Computed values

Q: What does DFT (PBEsol) give for Sc₄AsS₄ [No. 12]?
A: The enthalpy of formation is -1.90 eV per atom.

Q: What does DFT-LDA give for TaW₃Te₈ [No. 187] (remark: doubtful: it includes the strain energy of another functional's geometry)?
A: The enthalpy of formation is -0.15 eV per atom.

Q: What does r2SCAN meta-GGA give for PbCdS₂ [No. 123]?
A: The enthalpy of formation is -0.64 eV per atom.

Q: What does HSE06 hybrid DFT give for Y₄N₂STeSe [No. 2] (P-1 order with 80% unlike pairs)?
A: The enthalpy of formation is -2.01 eV per atom.

Task: estimate the rev-vdW-DF2 result for B₄N₂PAs [No. 25].
Answer: enthalpy of formation -0.10 eV per atom

Task: estimate the DFT (PBEsol) result for CaGeTe₂ [No. 123].
Answer: enthalpy of formation -0.81 eV per atom

Q: What does SCAN give for Zr₃Ta₅Si₈ [No. 6] (remark: doubtful: it includes the strain energy of another functional's geometry)?
A: The enthalpy of formation is -0.57 eV per atom.

Q: What does optPBE-vdW give for C14H4Cl6N4 [P-1]?
A: The enthalpy of formation is -0.07 eV per atom.

Q: What does vdW-DF-C09 give for eta-Cu₂In (remark: doubtful: it includes the strain energy of another functional's geometry)?
A: The enthalpy of formation is 0.10 eV per atom.
Measurements on it find a formation enthalpy of -24 kJ/mol (η).

Q: What does r2SCAN+SOC give for Y5ScPt3Pd3 [Imm2]?
A: The enthalpy of formation is -1.10 eV per atom.

Q: What does SevenNet-l3i5 (machine-learned potential) give for Sc4IrCo3 [P4/mmm]?
A: The enthalpy of formation is -0.57 eV per atom.

Q: What does MACE-MPA-0 (machine-learned potential) give for GdNiGa4Ge2 [R-3m]?
A: The enthalpy of formation is -0.37 eV per atom.

Task: estimate the r2SCAN+D3(BJ) result for InGaSSe [No. 186].
Answer: enthalpy of formation -0.67 eV per atom

Task: estimate the r2SCAN meta-GGA result for Zn₂Sc₃AlO₈ [No. 166].
Answer: enthalpy of formation -3.11 eV per atom

Task: estimate the DFT (PBEsol) result for Nb₃VSe₁₀ [No. 6].
Answer: enthalpy of formation -0.46 eV per atom

Q: What does r2SCAN meta-GGA give for Sc₂FeAl₄Si₂ [No. 139]?
A: The enthalpy of formation is -0.48 eV per atom.